DFT results

RhCl3* + AlH2* → AlH2Cl* + RhCl2* on Rh(111) | harmonic transition-state theory on r2SCAN+rVV10//rev-vdW-DF2 (remark: the same calculation in rev-vdW-DF2 missed its lab check on barriers; a bond is so stretched that an adsorbate may be little more than its pieces; only an estimate, as no saddle converged; the slab's lower magnetic state isn't used) | log10 of the forward rate constant in s⁻¹ (200 °C, per site at unit coverages): 11.1 | log10 of the forward rate constant in s⁻¹ (300 °C, per site at unit coverages): 11.3 | log10 of the forward rate constant in s⁻¹ (400 °C, per site at unit coverages): 11.4 | log10 of the backward rate constant in s⁻¹ (300 °C, per site at unit coverages): 2.1
*NBN → *BN + *N over Mo(110) | harmonic transition-state theory on rev-vdW-DF2 (remark: this method missed its lab check on barriers) | log10 of the forward rate constant in s⁻¹ (200 °C): 2.9 | log10 of the forward rate constant in s⁻¹ (300 °C): 4.8 | log10 of the forward rate constant in s⁻¹ (400 °C): 6.0 | log10 of the backward rate constant in s⁻¹ (300 °C, per site at unit coverages): 2.6
reaction Ti(N(CH3)2)2Cl2* + Al* → Ti(N(CH3)2)2Cl* + AlCl* on Al-terminated Al3Ti(110) | harmonic transition-state theory on RPBE//rev-vdW-DF2 (remark: a lower path, on which other bonds change too, may exist) | log10 of the forward rate constant in s⁻¹ (200 °C, per site at unit coverages): 2.6 | log10 of the forward rate constant in s⁻¹ (300 °C, per site at unit coverages): 4.5 | log10 of the forward rate constant in s⁻¹ (400 °C, per site at unit coverages): 5.8 | log10 of the backward rate constant in s⁻¹ (300 °C, per site at unit coverages): -1.9
elementary step Co(CH2CHCH2)(CO)2* → Co(CH2CHCH2)(CO)* + CO* on CoAl(110) with mixed Al/Co termination | harmonic transition-state theory on optB88-vdW//rev-vdW-DF2 (remark: the same calculation in rev-vdW-DF2 missed its lab check on barriers; an earlier saddle may be higher) | log10 of the forward rate constant in s⁻¹ (200 °C): 10.1 | log10 of the forward rate constant in s⁻¹ (300 °C): 10.7 | log10 of the forward rate constant in s⁻¹ (400 °C): 11.1 | log10 of the backward rate constant in s⁻¹ (300 °C, per site at unit coverages): 9.7
conversion of adsorbed CH3C(O)O and adsorbed oxygen into adsorbed CH2C(O)O and adsorbed OH on Ru(10-11) | harmonic transition-state theory on RPBE//rev-vdW-DF2 | log10 of the forward rate constant in s⁻¹ (200 °C, per site at unit coverages): -7.3 | log10 of the forward rate constant in s⁻¹ (300 °C, per site at unit coverages): -4.1 | log10 of the forward rate constant in s⁻¹ (400 °C, per site at unit coverages): -1.7 | log10 of the backward rate constant in s⁻¹ (300 °C, per site at unit coverages): 6.2
the reaction MoI* → Mo* + I* on Si-terminated Mo3Si(110) | harmonic transition-state theory on rev-vdW-DF2 (remark: this method missed its lab check on barriers) | log10 of the forward rate constant in s⁻¹ (200 °C): 2.8 | log10 of the forward rate constant in s⁻¹ (300 °C): 4.5 | log10 of the forward rate constant in s⁻¹ (400 °C): 5.7 | log10 of the backward rate constant in s⁻¹ (300 °C, per site at unit coverages): 10.7
cyclo[CCH2CH2CHCH(O)CH2CH2CH]* → cyclo[CCCH2CH2CH(O)CHCH2CH2]* + H* on Ir(211) | harmonic transition-state theory on RPBE//rev-vdW-DF2 | log10 of the forward rate constant in s⁻¹ (200 °C): 10.3 | log10 of the forward rate constant in s⁻¹ (300 °C): 10.8 | log10 of the forward rate constant in s⁻¹ (400 °C): 11.1 | log10 of the backward rate constant in s⁻¹ (300 °C, per site at unit coverages): 6.4
the reaction cyclo[CH2CH2CH2CH2CH2CH2CHCH]* → cyclo[CH2CH2CH2CHCH2CH2CHCH]* + H* on Al-terminated θ-CuAl2(001) | harmonic transition-state theory on RPBE//rev-vdW-DF2 | log10 of the forward rate constant in s⁻¹ (200 °C): -10.8 | log10 of the forward rate constant in s⁻¹ (300 °C): -6.8 | log10 of the forward rate constant in s⁻¹ (400 °C): -4.0 | log10 of the backward rate constant in s⁻¹ (300 °C, per site at unit coverages): -0.3 | log10 of the reaction probability per collision from the gas (300 °C): -23.5
the reaction C2H6* → C2H5* + H* on N/Ti-terminated TiN(100) | harmonic transition-state theory on RPBE//rev-vdW-DF2 (remark: the reactant is unbound in this method, so this means little) | log10 of the forward rate constant in s⁻¹ (200 °C): -5.6 | log10 of the forward rate constant in s⁻¹ (300 °C): -2.7 | log10 of the forward rate constant in s⁻¹ (400 °C): -0.6
reaction MoH2(cyclo[CCHCHCHCH])(Cp)* → MoH2(Cp)* + cyclo[CCHCHCHCH]* on Si-terminated tetragonal MoSi2(112) | harmonic transition-state theory on optB88-vdW//rev-vdW-DF2 (remark: the same calculation in rev-vdW-DF2 missed its lab check on barriers; the barrier may be far too high, as the path may not begin at the reactant's lowest pose; an earlier saddle may be higher; no saddle, and the path may rise further) | log10 of the forward rate constant in s⁻¹ (200 °C): 2.6 | log10 of the forward rate constant in s⁻¹ (300 °C): 4.6 | log10 of the forward rate constant in s⁻¹ (400 °C): 6.0 | log10 of the backward rate constant in s⁻¹ (300 °C, per site at unit coverages): 2.7
dissociation of SiI2N(C(CH3)(NCH(CH3)2))(CH(CH3)2)* into SiIN(C(CH3)(NCH(CH3)2))(CH(CH3)2)* and I* on the Si-terminated CoSi2(111) surface | harmonic transition-state theory on RPBE//rev-vdW-DF2 | log10 of the forward rate constant in s⁻¹ (200 °C): 12.3 | log10 of the forward rate constant in s⁻¹ (300 °C): 12.4 | log10 of the forward rate constant in s⁻¹ (400 °C): 12.5 | log10 of the backward rate constant in s⁻¹ (300 °C, per site at unit coverages): 4.8
reaction Al(MeCp)Cl* → Al(MeCp)* + Cl* on Al/Sc-terminated Al3Sc(111) | harmonic transition-state theory on rev-vdW-DF2 (remark: this method missed its lab check on barriers) | log10 of the forward rate constant in s⁻¹ (200 °C): 11.9 | log10 of the forward rate constant in s⁻¹ (300 °C): 12.1 | log10 of the forward rate constant in s⁻¹ (400 °C): 12.2 | log10 of the backward rate constant in s⁻¹ (300 °C, per site at unit coverages): 10.5